formula  space group  system  theory  remark  result  measured
Co-Pt compound CoPt  Pm-3m  -  RPBE  -  magnetization M 1.18 μB per atom  CoPt (tetragonal, P4/mmm): saturation moment per atom = 1.18 μB (low temperature)
YBiSbO4Br  I4/mmm  -0.75% biaxial strain in the (001) plane  PET-OMat-S (machine-learned potential)  without LO-TO splitting  highest optical phonon frequency at Γ 557 cm^-1  -
Ag3Cu3Sn2  Pmm2  -2% biaxial strain in the (001) plane  DFT (r2SCAN)  doubtful  total energy per atom referenced to zero strain 4.396 meV atom⁻¹  -
Co-Ru compound CoRu2  P-3m1  -  DFT (r2SCAN)  -  DOS within ~0.2 eV of E_F 1.190 states/eV per atom; mean magnitude of the group velocity on the Fermi surface 4.395 10⁵ m/s; spin polarisation near the Fermi level -21.42 %; largest atomic spin magnetic moment 1.847 Bohr magnetons  -